Compound; Space group; Case; Functional; Remark; Result
Hf3Ti3Ge2Si; P31m; neutral antisite hafnium on the titanium sublattice, supercell size: 27 atoms; r²SCAN+SOC; -; density of states N(E) averaged over approximately E_F ± 0.4 eV 0.553 states/eV per atom
Ag-Cu-Al compound Ag2Cu7Al3; Imm2; neutral aluminum-site vacancy (next to 2 Ag and 10 Cu), supercell size: 36 atoms; DFT-r2SCAN; -; "mean outward relaxation of the nearest neighbours around the defect -0.038 Å; largest host-atom relaxation distance 0.276 Å"
Cr-Al compound Cr5Al; Cmmm; (1 0 0)-oriented surface, 8.2 Å slab; DFT-PBEsol; doubtful; "mean NN distance 2.432 Å; separation of the film's two opposite outermost atomic planes 6.500 Å; minimum interatomic distance 2.384 Å"
La-Co-In compound LaCoIn5; P4/mmm; substitutional palladium on the cobalt site, 1-in-4 replacement; DFT-PBEsol; -; density of states N(E) averaged over approximately E_F ± 0.4 eV 0.471 states/eV per atom
hafnium manganese oxide (HfMnO4); P2/c; -; DFT-r2SCAN; not the ground state; heat of formation -2.85 eV/atom
Pd-Cu-In compound Pd12CuIn3; P4/mmm; substitutional cadmium on the palladium site (site 1 of 5), 1-in-24 replacement; r²SCAN+SOC; -; density of states N(E) averaged over approximately E_F ± 0.4 eV 0.665 states/eV per atom
MoInO4; Cmmm; -; DFT-PBEsol; -; softest optical mode frequency at q = 0 (negative if unstable) -29.17 cm-1
La-Pt-Au-Al compound La2Pt3AuAl4; P-4m2; -; DFT-PBEsol; -; density of states N(E) averaged over approximately E_F ± 0.4 eV 0.697 states/eV per atom
Ta-Mo compound Ta4Mo3; R3m; (11-20)-oriented surface, 4.5 Å slab; DFT-HSE06; -; computed band gap 0.00 eV
In6GaP6Sb; Cm; neutral antisite antimony on the indium sublattice (site 6 of 6), supercell size: 42 atoms; DFT-HSE06; doubtful: the run may have ended in a false, metastable or unconverged electronic or spin state; computed ε(lowest unoccupied) − ε(highest occupied) 0.040 eV
niobium silicide (Nb5Si3); Fmmm; substitutional hafnium on the niobium site (4-fold site), 1-in-20 replacement; r²SCAN+SOC; -; substitution energy E_sub -0.06 eV
NbW2MoS8; Pmm2; neutral S-on-W antisite (site 1 of 2), 24-atom cell, from the pure elements; DFT (LDA); doubtful: it includes the strain energy of another functional's geometry; formation energy E_f 5.22 eV